DFT results

We ran DFT-PBEsol on 2H-SiC (#186) (-1.5% uniaxial deformation along [11-20]) and found that its E_strained − E_unstrained is 3.579 meV per atom and its uniaxial stress (+ tensile, − compressive) is -7.399 GPa.